Calculated properties

According to DFT (LDA), B1 Ga1 P2 (R3m) has a VRH shear modulus G of 83.54 GPa, a Young's modulus (Voigt–Reuss–Hill average) of 202.1 GPa, a C11 of 219.5 GPa, a C12 of 53.83 GPa and a C13 of 52.78 GPa.